BaSrIn2Al2Te8 (P422) by HSE06 => energy relative to the composition-weighted average of BaInAlTe4 and SrInAlTe4 in their P4/nbm forms 0.909 meV per atom